Simulation summary

According to ωB97M-V/SMD//B3LYP-D4 with 12 explicit outer waters, the binding of the C6H4N3⁻ anion to [Sn(H2O)5]²⁺ yielding [Sn(C6H5N3)(OH)(H2O)2]⁺ + 2 H2O in water (ligand, in any protonation state: benzotriazole) (remark: this method missed its lab check; the method's mean absolute error on like measurements is 1.8 log units) has a log₁₀ K_bind (25 °C) of 2.8 and a standard Gibbs energy of reaction (ΔrG°) at 25 °C of -15.7 kJ mol⁻¹.
At the LC-ωPBE-D3(BJ)/SMD//B3LYP-D4 with no outer waters level, the reaction of [Ga(NH3)4(H2O)2]³⁺ with NH3 in water to yield [Ga(NH3)5(H2O)]³⁺ and H2O (remark: the same calculation in ωB97M-V/SMD missed its lab check; the method's mean absolute error on like measurements is 8.8 log units) shows a log₁₀ K_bind (25 °C) of 6.1.
At the LC-ωPBE-D3(BJ)/SMD//B3LYP-D4 with no outer waters level, [Ni(H2O)6]²⁺ + C8H4O4²⁻ = [Ni(C8H4O4)(H2O)5] + H2O (aqueous) (ligand, in any protonation state: phthalate) (remark: the same calculation in ωB97M-V/SMD missed its lab check; the method's mean absolute error on like measurements is 8.8 log units) shows a log₁₀ K_bind (25 °C) of 12.2.
According to r²SCAN-D4/SMD//B3LYP-D4 with no outer waters, the binding of the NO3⁻ anion to [Ca(H2O)9]²⁺ yielding [Ca(NO3)(H2O)6]⁺ + 3 H2O in water (ligand, in any protonation state: nitrate) (remark: the same calculation in ωB97M-V/SMD missed its lab check; the method's mean absolute error on like measurements is 8.8 log units) has a log₁₀ K_bind (25 °C) of 5.8.
At the PBE0-D3(BJ)/SMD//B3LYP-D4 with no outer waters level, the aqueous-phase complex formation step [RuF2(H2O)4]⁺ + F⁻ ⇄ [RuF3(H2O)3] + H2O (remark: the same calculation in ωB97M-V/SMD missed its lab check; the method's mean absolute error on like measurements is 8.8 log units) shows a log₁₀ K_bind (25 °C) of 14.3.
At the r²SCAN-D4/SMD//B3LYP-D4 with 12 explicit outer waters level, the aqueous equilibrium [Ag(H2O)4]⁺ + C3H4N2 ⇌ [Ag(C3H4N2)(H2O)2]⁺ + 2 H2O (ligand, in any protonation state: pyrazole) (remark: the same calculation in ωB97M-V/SMD missed its lab check; the method's mean absolute error on like measurements is 1.9 log units) shows a log₁₀ K_bind (25 °C) of 3.6.
According to LC-ωPBE-D3(BJ)/SMD//B3LYP-D4 with no outer waters, [Mn(H2O)6]²⁺ + NH3 = [Mn(NH3)(H2O)6]²⁺ (aqueous) (remark: the same calculation in ωB97M-V/SMD missed its lab check; the method's mean absolute error on like measurements is 8.8 log units) has a log₁₀ K_bind (25 °C) of -0.2.
According to r²SCAN-D4/SMD//B3LYP-D4 with 12 explicit outer waters, [MoCl4(H2O)2] + Cl⁻ = [MoCl5(H2O)]⁻ + H2O in water (remark: the same calculation in ωB97M-V/SMD missed its lab check; the method's mean absolute error on like measurements is 1.9 log units) has a log₁₀ K_bind (25 °C) of -4.2.
At the ωB97M-V/SMD//B3LYP-D4 with 12 explicit outer waters plus a DLPNO-CCSD(T) correction found without them level, the aqueous equilibrium [Cu(H2O)4]⁺ + C2H2N3⁻ ⇌ [Cu(C2H3N3)(OH)] + 3 H2O (ligand, in any protonation state: 1,2,4-triazole) (remark: the same calculation in ωB97M-V/SMD missed its lab check; the method's mean absolute error on like measurements is 2.3 log units) shows a log₁₀ K_bind (25 °C) of 10.1.
At the ωB97M-V/SMD//B3LYP-D4 with 12 explicit outer waters level, the aqueous equilibrium [Ni(SO4)(H2O)5] + SO4²⁻ ⇌ [Ni(SO4)2(H2O)4]²⁻ + H2O (ligand, in any protonation state: sulfate) (remark: this method missed its lab check; the method's mean absolute error on like measurements is 1.8 log units; a structure keeps a stray imaginary mode) shows a log₁₀ K_bind (25 °C) of 0.5 and a standard Gibbs energy of reaction (ΔrG°) at 25 °C of -2.8 kJ mol⁻¹.
According to ωB97M-V/SMD//B3LYP-D4 with 12 explicit outer waters, the aqueous-phase ligand exchange [Zn(H2O)6]²⁺ + CH3O3S⁻ → [Zn(CH3O3S)(H2O)5]⁺ + H2O (ligand, in any protonation state: methanesulfonate) (remark: this method missed its lab check; the method's mean absolute error on like measurements is 1.8 log units) has a log₁₀ K_bind (25 °C) of 1.2 and a standard Gibbs energy of reaction (ΔrG°) at 25 °C of -7.1 kJ mol⁻¹.
According to LC-ωPBE-D3(BJ)/SMD//B3LYP-D4 with no outer waters, the aqueous equilibrium [Ag(NH3)2]⁺ + NH3 ⇌ [Ag(NH3)3]⁺ (remark: the same calculation in ωB97M-V/SMD missed its lab check; the method's mean absolute error on like measurements is 8.8 log units) has a log₁₀ K_bind (25 °C) of -1.4.
According to LC-ωPBE-D3(BJ)/SMD//B3LYP-D4 with no outer waters, the aqueous-phase conversion of [In(H2O)6]³⁺ to [InCl(H2O)5]²⁺ by coordination of Cl⁻ and loss of H2O (remark: the same calculation in ωB97M-V/SMD missed its lab check; the method's mean absolute error on like measurements is 8.8 log units) has a log₁₀ K_bind (25 °C) of 14.4.
At the ωB97M-V/SMD//B3LYP-D4 with no outer waters level, the aqueous equilibrium [Co(SO4)(H2O)5] + SO4²⁻ ⇌ [Co(SO4)2(H2O)4]²⁻ + H2O (ligand, in any protonation state: sulfate) (remark: this method missed its lab check; the method's mean absolute error on like measurements is 8.1 log units) shows a log₁₀ K_bind (25 °C) of 6.9 and a standard Gibbs energy of reaction (ΔrG°) at 25 °C of -39.3 kJ mol⁻¹.
At the LC-ωPBE-D3(BJ)/SMD//B3LYP-D4 with no outer waters level, the aqueous-phase ligand exchange [Cu(H2O)6]²⁺ + C2F3O2⁻ → [Cu(C2F3O2)(H2O)5]⁺ + H2O (ligand, in any protonation state: trifluoroacetate) (remark: the same calculation in ωB97M-V/SMD missed its lab check; the method's mean absolute error on like measurements is 8.8 log units) shows a log₁₀ K_bind (25 °C) of 4.8.
According to ωB97M-V/SMD//B3LYP-D4 with 12 explicit outer waters plus a DLPNO-CCSD(T) correction found without them, NH3 binding to [Ru(H2O)6]²⁺ in water (giving [Ru(NH3)(H2O)5]²⁺ + H2O) (remark: the same calculation in ωB97M-V/SMD missed its lab check; the method's mean absolute error on like measurements is 2.3 log units; a structure keeps a stray imaginary mode) has a log₁₀ K_bind (25 °C) of 9.7.
At the ωB97M-V/SMD//B3LYP-D4 with 12 explicit outer waters level, the aqueous-phase ligand exchange [Fe(H2O)6]²⁺ + CN⁻ → [Fe(CN)(H2O)5]⁺ + H2O (ligand, in any protonation state: cyanide) (remark: this method missed its lab check; the method's mean absolute error on like measurements is 1.8 log units) shows a log₁₀ K_bind (25 °C) of 5.1 and a standard Gibbs energy of reaction (ΔrG°) at 25 °C of -28.9 kJ mol⁻¹.
According to r²SCAN-D4/SMD//B3LYP-D4 with no outer waters, the aqueous equilibrium [Co(NH3)5(H2O)]²⁺ + NH3 ⇌ [Co(NH3)6]²⁺ + H2O (remark: the same calculation in ωB97M-V/SMD missed its lab check; the method's mean absolute error on like measurements is 8.8 log units) has a log₁₀ K_bind (25 °C) of 1.7.
According to ωB97M-V/SMD//B3LYP-D4 with no outer waters, the aqueous equilibrium [Ru(NO3)(H2O)5]²⁺ + NO3⁻ ⇌ [Ru(NO3)2(H2O)4]⁺ + H2O (ligand, in any protonation state: nitrate) (remark: this method missed its lab check; the method's mean absolute error on like measurements is 8.1 log units) has a log₁₀ K_bind (25 °C) of 4.0 and a standard Gibbs energy of reaction (ΔrG°) at 25 °C of -23.0 kJ mol⁻¹.
According to LC-ωPBE-D3(BJ)/SMD//B3LYP-D4 with no outer waters, the aqueous-phase complex formation equilibrium [In(H2O)6]³⁺ + C2H3O2⁻ ⇄ [In(C2H3O2)(H2O)5]²⁺ + H2O (ligand, in any protonation state: acetate) (remark: the same calculation in ωB97M-V/SMD missed its lab check; the method's mean absolute error on like measurements is 8.8 log units) has a log₁₀ K_bind (25 °C) of 12.6.
At the LC-ωPBE-D3(BJ)/SMD//B3LYP-D4 with no outer waters level, [Cu(NH3)(H2O)4]²⁺ + NH3 = [Cu(NH3)2(H2O)4]²⁺ (aqueous) (remark: the same calculation in ωB97M-V/SMD missed its lab check; the method's mean absolute error on like measurements is 8.8 log units) shows a log₁₀ K_bind (25 °C) of 8.0.
At the PBE0-D3(BJ)/SMD//B3LYP-D4 with no outer waters level, the reaction [Ga(H2O)6]³⁺ + C7H3NO4²⁻ ⇌ [Ga(C7H3NO4)(H2O)3]⁺ + 3 H2O in aqueous solution (ligand, in any protonation state: dipicolinate) (remark: the same calculation in ωB97M-V/SMD missed its lab check; the method's mean absolute error on like measurements is 8.8 log units) shows a log₁₀ K_bind (25 °C) of 31.0.
According to r²SCAN-D4/SMD//B3LYP-D4 with no outer waters, the aqueous equilibrium [NiF2(H2O)4] + F⁻ ⇌ [NiF3(H2O)3]⁻ + H2O (remark: the same calculation in ωB97M-V/SMD missed its lab check; the method's mean absolute error on like measurements is 8.8 log units) has a log₁₀ K_bind (25 °C) of 8.9.
According to LC-ωPBE-D3(BJ)/SMD//B3LYP-D4 with no outer waters, the reaction of [In(H2O)6]³⁺ with C3H4N2 in water to yield [In(C3H4N2)(H2O)5]³⁺ and H2O (ligand, in any protonation state: pyrazole) (remark: the same calculation in ωB97M-V/SMD missed its lab check; the method's mean absolute error on like measurements is 8.8 log units; a structure keeps a stray imaginary mode) has a log₁₀ K_bind (25 °C) of 4.1.